According to r2SCAN, an O atom (bonded to 1 In, 1 Ga and 1 Zn; 2.92 Å from the defect) at an O vacancy holding one H (charge -1; as H on metal; the missing O was bonded to 1 In, 1 Ga and 2 Zn; nearest metals Zn at 1.8 Å, Zn at 1.9 Å, Ga at 2.1 Å, In at 2.4 Å and In at 3.4 Å) in amorphous In-Ga-Zn oxide (In:Ga:Zn = 2:3:1) (remark: not checked against measurements; a learned potential made the glass; metals trap two of the electrons, and in HSE06 such forms are almost never as stable as charge +1; without the cell's charged background, about 0.2 eV higher per unit of positive charge; with the core hole its sign may differ) has an initial-state contribution to the O 1s binding energy shift from the average over O atoms in the defect-free film of -0.07 eV and an initial-state O 1s core-level binding energy shift relative to the same atom in the defect-free structure of -0.03 eV.
According to r²SCAN+rVV10, Pca2₁ ZrO2 with Ca on 6.25% and Ta on 12.5% of the cation sites (stress-free cell, one SQS of composition Zr26Ta4Ca2O64, uniform +P to -P reversal, polar ↔ spacer layers) (remark: the band's highest image may be no saddle; another path to the same state is lower) has a cell volume per cation at the saddle point of 36.05 Å^3 and a calculated band gap (at the transition state) of 4.3 eV.
According to r²SCAN on HSE06 geometries, an Ir substitutional on In (Ir(In)) in c-indium(III) oxide (charge +2, spin 1, on the In site with 6 O at a mean 2.18 Å, about Ci symmetry) has a total spin-up minus spin-down population of the In atoms of 0.05 electrons, a total spin-up minus spin-down population of the Ir atoms of 1.15 electrons and a total spin-up minus spin-down population of the O atoms of 0.80 electrons.
At the ωB97X-D3(BJ) level, the In(CH3)2(OH) + H2O → In(CH3)(OH)2 + CH4 protolysis transition state in the gas phase (singlet pathway) shows an imag. freq. (abs. value) of 1428 cm^-1 and a Hirshfeld fragment charge (first reactant) of 0.09 e.
At the RPBE//r²SCAN+rVV10 level, the reaction O-La(C5H5)2* + O3 → O-La(C5H5)(C5H5O3)* (oxidant's insertion; following O-H* + LaCp3 → O-La(C5H5)2* + CpH; the grafted La is bonded to two O and two OH of the surface) on α-cristobalite SiO2(101) with 4.9 single silanols per nm² (1.63 nm² cell) (remark: not checked against measurements; other bonds change too) shows a reaction energy with the separated reactants as the zero of energy, to the product of -0.08 eV.
According to r2SCAN, an O atom (bonded to 1 Ga and 3 Zn; to 1 Ga and 2 Zn without the defect; 2.59 Å from the defect) at an O vacancy holding two H (charge +2; as one H on metal and a hydroxyl; the missing O was bonded to 1 Ga and 3 Zn; nearest metals Ga at 1.7 Å, Zn at 2.1 Å, Zn at 2.1 Å, Zn at 2.3 Å and Zn at 3.4 Å) in a-Ga-Zn-O (cation ratio Ga:Zn = 1:5) (remark: not checked against measurements; a learned potential made the glass; without the cell's charged background, about 0.2 eV higher per unit of positive charge; with the core hole its sign may differ) has an initial-state contribution to the O 1s binding energy shift from the average over O atoms in the defect-free film of 0.11 eV and an initial-state O 1s core-level binding energy shift relative to the same atom in the defect-free structure of 0.33 eV.
According to optB88-vdW//rev-vdW-DF2, CHCHC/D0_23-ZrAl3(110) (Al-terminated) (remark: the same calculation in rev-vdW-DF2 missed its lab check) has a formation energy with CH4(g) and H2(g) as reference states of 3.51 eV.
According to PBEsol on r²SCAN+rVV10 geometries, perovskite (SrTiO3)_8 containing 1 Sr-site Na and 1 Ti-site Ta (unstressed Cm phase, single quasi-random configuration, pseudocubic frame with a ≤ b ≤ c) (remark: not checked against measurements) has a site-averaged aa component of the Ti Born effective charge tensor of 6.93 e, a ⟨Z*_bb⟩ of Ti of 6.92 e, a mean Born effective charge Z*_cc of Ti of 6.92 e, a site-averaged aa component of the Ta Born effective charge tensor of 7.96 e, a ⟨Z*_bb⟩ of Ta of 7.88 e and a mean Born effective charge Z*_cc of Ta of 7.88 e.
At the r²SCAN molecular dynamics level, the recoil ejection of Zn from the surface of clean wurtzite ZnO(10-10) surface (θ = 50° from the outward normal, φ random over open azimuths, Zn with 3 Zn-O surface bonds sitting 0.34 Å beneath the highest atom, E_R = 10.81 eV, 1.34 nm² cell, T = 0 K, one trajectory) (remark: may be off, as the trajectory didn't conserve energy well) shows a height gained by the zinc atom after 14.52 fs of 0.53 Å, a height gained by the zinc atom after 29.77 fs of 1.05 Å, a height gained by the zinc atom after 45.56 fs of 1.51 Å, a height gained by the zinc atom after 65.9 fs of 2.01 Å, a height gained by the zinc atom after 94.42 fs of 2.54 Å and a height gained by the zinc atom after 127.39 fs of 3.01 Å.
According to HSE06, a vacancy on the Ga site near the interface of SiO2 on both polar surfaces of GaN (interface 1: Ga-polar GaN(0001) against SiO2, site 0.6 Å into GaN with 3 N and 1 O neighbours) (remark: one site in one model; a metastable level; includes a wider rearrangement of the stack; the carrier is trapped on other atoms nearby; not converged with the cell's size; this method missed its lab check) has a thermodynamic charge-state transition energy (+3/+2) from the valence band top of GaN of 1.44 eV, an E_C − E_t (+3/+2, GaN) of 1.78 eV, a +3/+2 CTL referenced to the VBM of amorphous SiO2 of 2.47 eV and an energy from the +3/+2 transition level up to the amorphous SiO2 CBM of 5.00 eV.
According to r²SCAN+rVV10, a metal–ferroelectric–metal stack (P4mm KNbO3 (001) film, TiN (001) electrodes, short-circuited) (17 cation planes thick, ending in KO, rock-salt TiN strained to fit the film, started as one domain, polarity named as it started, at the interface that the polarization points away from) (remark: not checked against measurements; the electrode is strained by up to 6.0%; the film split into two opposed domains, so its polarization and field are only means) has an areal number density of film O to electrode Ti contacts of 6.3 per nm², a closest O(film)···Ti(electrode) contact of 1.76 Å, an average O(film)–Ti(electrode) bond length of 1.76 Å, an areal number density of film K to electrode Ti contacts of 31.7 per nm², a closest K(film)···Ti(electrode) contact of 3.03 Å and an average K(film)–Ti(electrode) bond length of 3.43 Å.
At the ωB97M-V//ωB97X-D3(BJ) level, HfI4 + CH3C(O)OH → Hf(CH3C(O)O)I3 + HI (protonolysis, gas phase) (remark: this method missed its lab check on transition metals' reaction enthalpies) shows a ΔH_rxn at 298 K of -34.1 kJ/mol, a reaction Gibbs energy Δ_rG at 100 °C and 1 bar of -32.2 kJ/mol, a reaction Gibbs energy Δ_rG at 200 °C and 1 bar of -31.5 kJ/mol, a reaction Gibbs energy Δ_rG at 300 °C and 1 bar of -31.0 kJ/mol and a reaction Gibbs energy Δ_rG at 400 °C and 1 bar of -30.5 kJ/mol.